crystal  space group  case  functional  remark  result
CuAg₂(101) slab  P4/nmm  slab thickness = 8.2 Å  r2SCAN  -  avg. NN distance rNN 2.632 Å; film thickness t from the outermost nuclear positions 7.501 Å; min. internuclear distance 2.409 Å
ordered ZrPtGe₀.₅Si₀.₅  R3m  -  PBE0  -  VRH shear modulus G 74.20 GPa; Hill Young's modulus EH 193.9 GPa; Poisson's ratio from the Hill-averaged bulk and shear moduli 0.306; polycrystalline longitudinal sound velocity 5.220 km/s; shear sound speed (polycrystalline) 2.757 km/s; Debye temperature ΘD from the average sound velocity 343.4 K
CoCrB(110) slab  Fmmm  slab thickness = 7.1 Å  r2SCAN  doubtful  work function 4.14 eV
AgNiMg₂  Fm3̄m  -  PET-OMat-S (machine-learned potential)  -  lowest zone-center optical phonon frequency (negative if imaginary) 101.5 cm⁻¹
PdLaMg₂  Cmcm  -  LDA  -  near-Fermi-level density of states (DOS, window half-width ≈ 0.4 eV) 0.609 states/eV per atom
Rb2Ag4S3  C2/m  -  HSE06  -  calculated maximum bandgap in the neighbourhood of the Fermi energy 0.975 eV; calculated HOMO-LUMO energy gap ΔEHL 0.975 eV
V₂Ti₃CN₄  I4mm  Va_N⁰ center (site 2 of 4), pure-element reservoirs, 50-atom supercell  r2SCAN+D3(BJ)-ATM  -  E_form 2.76 eV
TiNb2V3N6  P1  -  PBEsol  -  lattice parameter a 4.192 Å; b 5.144 Å; unit cell dimension c 6.023 Å